Calculations on the gas-phase NbHF4···AlH3 adduct formed prior to ligand exchange to NbH2F3 and AlH2F (singlet) with ωB97X-D3(BJ) yield a niobium–fluorine distance for the bond that the reaction cleaves of 1.86 Å, a Mayer bond order of the Nb–F bond broken in the reaction of 0.99, an aluminum–hydrogen distance for the bond that the reaction cleaves of 1.72 Å, a Mayer bond order of the Al–H bond broken in the reaction of 0.44, a distance between the Nb and H atoms that become bonded in the reaction of 1.92 Å and a MBO of the Nb–H bond that forms in the reaction of 0.49.

Calculations on Ga on Al's site next to Ge on Al's site in wurtzite AlN (P63mc) (charge 0, spin 1/2, about Cs symmetry, nucleus: Al with 4 N at 1.89 to 1.91 Å, 2.93 Å from the atom with the most spin, mean of 2 alike) with r2SCAN on HSE06 geometries (remark: this charge is never the stable one; the isotropic part lacks core polarization) yield an a_iso(²⁷Al) of -11.5 MHz and a ²⁷Al dipolar hyperfine coupling b (A∥ = a_iso + 2b) of 1.40 MHz.

With harmonic transition-state theory on RPBE//rev-vdW-DF2, we obtain for decomposition of CH4* to CH3* + H* on Ni/Si-terminated NiSi(111) preloaded with 5.2 CH3/nm² (1.16 nm² cell) a log10 k_fwd (s⁻¹) at 200 °C of -10.7, a log10 k_fwd (s⁻¹) at 300 °C of -7.0, a log10 k_fwd (s⁻¹) at 400 °C of -4.4, a lg(k_rev/s⁻¹) at 300 °C, site-normalised, unit coverages of 7.3 and a log₁₀ of the reaction probability per gas-surface collision at 300 °C, without blocking by the layer of -20.9.

With r2SCAN, we obtain for Sn on Zn's site near the interface of amorphous Al2O3 on amorphous InGaZn4O7 (1.4 Å into the amorphous InGaZn4O7 from interface 2, at a site bonded to 4 O, Fermi level at the VBM of amorphous InGaZn4O7, against grey Sn and hcp Zn) (remark: one site in one model; includes a wider rearrangement of the stack; not converged with the cell's size; not checked against measurements) a formation energy of the +2 charge state of -1.31 eV.

With rev-vdW-DF2 on r2SCAN+rVV10 geometries, we obtain for the reaction Si-O + HCl → Si-Cl + H-O of one molecule with one Si-O bond in amorphous SiO2 (densified) (at one 1.65 Å bond picked for a low product, with the attacked Si bonded to 4 O, and the leaving O to 2 Si at an angle of 123° to the bond) (remark: the same calculation in r2SCAN+rVV10 missed its lab check on reaction energies; the glass is a bond-switching model) a reaction energy ΔE referenced to the isolated molecule and the bare glass, negative if favorable of -0.04 eV.

Calculations on the aqueous conversion of [Zr(C3H3O4)(OH)(H2O)4]²⁺ (pentagonal bipyramidal, singlet, ligand bound by 2 carboxyl O, protonated at carboxyl O) to [Zr(C3H3O4)(OH)(H2O)5]²⁺ (capped octahedral, singlet, ligand bound by 1 carboxyl O, protonated at carboxyl O) (balanced by liquid water; ligand, in any protonation state: malonate) with ωB97M-V/SMD//B3LYP-D4 with no outer waters (remark: not checked against measurements) yield a standard Gibbs energy change (ΔG°, 25 °C) of 12.5 kJ/mol.

With DD-r2SCAN, we obtain for Al on Ga's site next to a vacancy of Ga in InGaZnO4 (P2/m) (with its cations ordered, net spin 0 μB at charge -1 and 1 μB at charge -2, in a metastable form at charge -1) (remark: one charge is never the lowest (negative U); a lower electronic state was found; such values missed their lab check) an Eem for electron capture at q = -1 (vertical, if radiative) of 3.29 eV and an optical ionization energy (vertical) for hole detrapping from charge -1 of 0.79 eV.

Calculations on the TiSi2(131) surface step SiBr2Cl(ad) → SiBrCl(ad) + Br(ad) (Strukturbericht C54, Si/Ti-terminated, cell edges a < b < c) with optB88-vdW//rev-vdW-DF2 (remark: not checked against measurements) yield a ΔE_rxn (species adsorbed separately) of -1.15 eV.

Calculations on an ordered monolayer of the thiol C7H8S (R-SH → RS* + H*, R = benzyl, H* on a surface anion) on alpha-phase Al2O3 with a clean exposed (0001) plane (3.41 molecules per nm², 2 per cell) with rev-vdW-DF2 (remark: not checked against measurements) yield a monolayer formation energy per molecule from the uncoated substrate and the vapor (negative values favorable) of -2.00 eV and an energy change per unit area on reaction of the gas with the uncoated surface (negative if energy is released) of -6.8 eV/nm².

With r2SCAN with half a core hole, we obtain for an O atom (neighbours Ga at 1.89 Å (which has 4 O), Ga at 1.90 Å (4 O), Ga at 1.96 Å (4 O)) in amorphous Ga-Zn mixed oxide with a molar Ga-to-Zn ratio of 5:1 (defect-free, quenched sample 4, 1 eV broadening, energy scale calibrated to ZnO's measured peak) (remark: such values missed their lab check; a learned potential made the glass) an oxygen K-edge XAS onset (0.25 Mb cross-section threshold) of 532.99 eV, a center of gravity of the O K-edge absorption from 528 to 548 eV of 539.04 eV, a photon energy of the 1st of 3 absorption maxima at the oxygen K edge of 534.9 eV, an O K-edge XAS peak position (peak 2 of 3) of 537.5 eV and an O K-edge photoabsorption peak location (no. 3 of 3) of 539.4 eV.

Calculations on a pair made of substitutional Sn and substitutional Bi in diamond-cubic germanium (at the measured lattice, charge +1, atom: Ge with 3 Ge at 2.43 to 2.44 Å and 1 Bi at 2.67 Å, 2.7 Å from the defect) with r2SCAN yield a ground-state Bader charge of Ge of -0.01 e and a defect-induced change in the Bader charge on germanium of -0.01 e.

Calculations on the band of the antisymmetric deformation of CH3 bonded to three Mo (mixed with the umbrella of CH3 bonded to three Mo; the lower in wavenumber of 2 such; one mode per cell) at the reacting site after the step Pt(MeCp)Me3 → Pt(MeCp)Me2* + Me* on Mo(110) with no preadsorbed species (1.1 nm² cell) with r2SCAN+rVV10 (remark: not checked against measurements; other bonds also changed, which the equation doesn't show; the product may have lower forms) yield an infrared intensity I⊥ (per cell, field perpendicular to the surface plane) of 2.7 km/mol.

With DD-PBE0, we obtain for interstitial H in amorphous In-Sn oxide (In:Sn = 5:1) (155-atom sample no. 5, Fermi level at the conduction band minimum, against ½H2) (remark: a learned potential made the glass; the activation energy is too high, to judge by measurements on In-Ga-Zn oxides) an E_f + Em (lowest formation energy, long-range migration barrier), q = +1 of -0.01 eV.

With rev-vdW-DF2, we obtain for an ordered monolayer of the sulfonic acid C8H18O3S (R-SO3H → RSO3* + H*, R = octyl, H* on a surface anion) on bare tetragonal SrTiO3(001), SrO-ended (3.3 molecules per nm², 1 per cell) (remark: this kind of calculation missed its lab check; such tilts were far too large) a tail-group tilt (from surface normal) of 52 degrees.

Calculations on Mn on Ga's site next to interstitial F in wurtzite GaN (P63mc) (in its lowest form at each charge) with DD-r2SCAN (remark: not checked against measurements) yield an Ω_rel for q = -1 with EF at the valence-band maximum of 9.1 Å3, a relaxation volume in charge state -1 with the Fermi level at the conduction band minimum of 3.0 Å3, a strain derivative of the defect formation energy, dE_f/dε, for biaxial tension in the (001) plane, q = -1, EF at the VBM of -137 meV/%, a rate of change of the formation energy with uniaxial-stress tensile strain along [100], q = -1, Fermi energy at the valence band edge, lowest value over orientations of -63 meV/% and a strain coefficient of the formation energy (tension positive) for uniaxial loading along [100] with free lateral relaxation, most positive over orientations, charge -1, Fermi level at EV of -37 meV/%.

With LAK on r2SCAN geometries, we obtain for an O atom (bonded to 1 In, 1 Ga and 1 Zn; 3.03 Å from the defect) at an O vacancy (charge +2; the missing O was bonded to 1 In, 1 Ga and 2 Zn; nearest metals Zn at 2.2 Å, Ga at 2.3 Å, Zn at 2.4 Å, In at 2.6 Å and Zn at 3.4 Å) in In-Ga-Zn oxide (amorphous, 2:1:3 metal atomic ratio) (remark: such values missed their lab check; a learned potential made the glass) a ¹⁷O quadrupole coupling constant (C_Q) of 4.51 MHz.

With ωB97M-V//ωB97X-D3(BJ), we obtain for gaseous Ru(SiClF2)Cl3 a spin multiplicity of the ground state of 1.

Calculations on Zn on Cu's site next to a vacancy of Cu in Cu2O (Pn-3m) (in its lowest form at each charge) with r2SCAN (remark: not checked against measurements) yield a V_rel (q = 0) of -19.8 Å3, a lowest (most negative or least positive) strain derivative of the formation energy among defect orientations, (001) biaxial tension, q = 0 of 18 meV/%, a largest (most positive or least negative) strain derivative of the formation energy among defect orientations, (001) biaxial tension, q = 0 of 82 meV/%, a strain derivative of the defect formation energy for uniaxial stress along [110] (tensile strain positive), charge state 0, minimum over defect orientations of -15 meV/% and a strain derivative of the defect formation energy for uniaxial stress along [110] (tensile strain positive), charge state 0, maximum over defect orientations of 49 meV/%.

With optB86b-vdW on r2SCAN geometries, we obtain for interstitial Be in Ti2AlN (P63/mmc) (remark: not checked against measurements) a Be defect formation energy (reference: elemental bulk Be) of 1.08 eV.

Calculations on [Au(C2H3O2)(OH)]⁻ in aqueous solution (linear, singlet, ligand bound by 1 carboxyl O; ligand, in any protonation state: acetate) with ωB97M-V/SMD//B3LYP-D4 with no outer waters yield an Au–ligand Wiberg bond order (carboxyl O donor) of 0.33 and a WBI(Au–OH) of 0.44.

With r2SCAN, we obtain for a pair made of a substitutional Y impurity at the Hf site and a substitutional C impurity at the O site in hafnium zirconate (Pc) (polar orthorhombic phase, Hf and Zr in alternate (001) planes, charge +1, on the O site with 2 Zr at 2.04 to 2.16 Å and 1 Hf at 2.13 Å) a Bader effective charge of an individual Hf atom at a distance of 3.7 Å from the defect center of 2.66 e, a Bader effective charge of an individual O atom at a distance of 3.9 Å from the defect center of -1.33 e, a Bader effective charge of an individual O atom at a distance of 4.0 Å from the defect center of -1.34 e and a Bader effective charge of an individual Hf atom at a distance of 4.6 Å from the defect center of 2.66 e.

With r2SCAN, we obtain for tungsten monocarbide (P-6m2) (WC-type structure, under a constant hydrostatic tension of 2 GPa, in shear on (0001) along [1-100], other stresses relaxed, stress and strain counted from the hydrostatic state) a true shear stress at a shear strain of 1.4% of 4.37 GPa, a true shear stress at a shear strain of 3.5% of 10.8 GPa, a true shear stress at a shear strain of 7% of 21.1 GPa, a true shear stress at a shear strain of 10.5% of 29.8 GPa, a true shear stress at a shear strain of 12.2% of 33.0 GPa and a true shear stress at a shear strain of 14% of 35.2 GPa.

With rev-vdW-DF2 on r2SCAN+rVV10 geometries, we obtain for one triplet O2 molecule in GeO2 with an amorphous structure (at one cell's bottleneck, in a ring of 8 Ge and 8 O atoms, centred 1.44 Å from the nearest atom of the undisturbed glass, closest contact O to O 2.57 Å) (remark: not checked against measurements; a learned potential made the glass; bonds of the glass change; the search can miss sites where the gas takes an electron or reacts; the barrier is only a lower bound for its path) a permeation barrier (highest point on the lowest-barrier path through the glass, relative to the free gas) of 1.23 eV and a diffusion barrier (highest point on the lowest-barrier path through the glass, relative to the lowest-energy site) of 1.50 eV.

Calculations on Ni on N's site in TaN (P-62m) with RPBE on r2SCAN geometries (remark: not checked against measurements; may not be converged with the cell's size) yield a Ni impurity formation energy, referenced to bulk Ni and N2 of 5.54 eV.

Calculations on one NO molecule in amorphous As2Se3 (at one cell's bottleneck, centred 1.83 Å from the nearest atom of the undisturbed glass, closest contact N to Se 2.56 Å, at the transition state) with r2SCAN+rVV10 (remark: a learned potential made the glass; the search can miss sites where the gas takes an electron or reacts; a lower path may be missing) yield a highest harmonic frequency from the guest-only partial Hessian of 1740 1/cm, a harmonic wavenumber ν̃ of the 2nd highest guest mode in a rigid glass matrix of 340 1/cm, a harmonic vibrational frequency of the guest's 3rd highest mode with the glass atoms frozen of 210 1/cm, a 4th highest harmonic eigenfrequency of the guest with the glass immobilised of 140 1/cm and a 5th highest harmonic eigenfrequency of the guest with the glass immobilised of 80 1/cm.

Calculations on oxygen vacancy in amorphous In–Ga–Zn–O (In:Ga:Zn = 1:3:6) (mean over 4 sites with 1 Ga + 2 Zn around the O site) with HSE06 (remark: a learned potential made the glass; not checked against measurements) yield an Em,min for one vacancy hop, q = +2 of 0.80 eV.

With r2SCAN, we obtain for a substitutional K impurity at the Al site in nickel monoaluminide (Pm-3m) (remark: not checked against measurements) a solution energy of K relative to bulk K and bulk Al of 6.41 eV.

Calculations on a pair made of substitutional O and substitutional Al in cubic diamond (carbon) (charge -2, spin 1/2, about C1 symmetry, nucleus: C with 3 C at 1.48 to 1.49 Å, with the most spin) with PBEsol on HSE06 geometries yield an A_iso(¹³C) of 125 MHz, a ¹³C anisotropic hyperfine parameter b (A∥ = a + 2b) of 58.8 MHz and an atomic spin population (Voronoi partitioning) of 0.494 electrons.

With HSE06 ΔSCF on r2SCAN geometries, we obtain for a metal with a share of the trapped electrons at an O vacancy holding one H (charge -1; with two electrons trapped on metals) in amorphous In-Ga mixed oxide with a molar In-to-Ga ratio of 2:1 (remark: not checked against measurements; a learned potential made the glass; without the cell's charged background, about 0.2 eV higher per unit of positive charge; most sites may ionize in a larger cell; some sites aren't minima in HSE06; some sites include a lasting rearrangement of the glass; most sites are probably less stable than at charge +1) a mean shift in Ga 2p core-electron binding energy (ΔCEBE) across 16 sites where the atom is gallium, measured from that element's average in the defect-free film of -0.61 eV, a min. ΔBE(Ga 2p) (16 Ga sites, vs. mean Ga BE of the defect-free film) of -0.98 eV, a ΔBE(Ga 2p) relative to the Ga mean in the defect-free film (max of 16 Ga sites) of -0.31 eV, a site-averaged Ga 2p CLS in 3-fold oxygen coordination (11 sites, site BE minus mean Ga BE in the defect-free film) of -0.59 eV, a site-averaged Ga 2p CLS in 4-fold oxygen coordination (4 sites, site BE minus mean Ga BE in the defect-free film) of -0.66 eV and a mean shift in In 3d core-electron binding energy (ΔCEBE) across 26 sites where the atom is indium, measured from that element's average in the defect-free film of -0.45 eV.

With optB88-vdW//rev-vdW-DF2, we obtain for the conversion of adsorbed CHCHCCH and adsorbed oxygen into adsorbed CHCCHC and adsorbed OH on Ir(100) (remark: the same calculation in rev-vdW-DF2 missed its lab check) a ΔE‡ from the separately adsorbed reactants of 1.06 eV.

Calculations on the band of the C-H stretch of CH bonded to two C and W (the 2nd highest in wavenumber of 3 such; one mode per cell) at the reacting site after the step aniline → NHPh* + H* (aniline dissociates at a bond to H) on bare W(110) (1.1 nm² cell) with PBEsol (remark: the product may have lower forms) yield a ⟨d⟩ of the stretching bonds of 1.097 Å.

With RPBE on rescaled r2SCAN geometries, we obtain for a free-standing 0.57 nm thick (001) film of TaP (I41md) (4 atomic layers, unlike faces with the top one Ta-terminated, with 9 Cl atoms/nm² adsorbed in an ordered layer on the top face, 300 K, current along the less conductive in-plane <100> axis) (remark: not checked against measurements) a Sharvin conductance per width GSh/W at a Fermi-level offset of -0.2 eV of 3.73 G₀/nm, a Sharvin conductance per width GSh/W at a Fermi-level offset of -0.1 eV of 3.11 G₀/nm, a Sharvin conductance per width GSh/W at a Fermi-level offset of +0.1 eV of 2.62 G₀/nm and a Sharvin conductance per width GSh/W at a Fermi-level offset of +0.2 eV of 2.34 G₀/nm.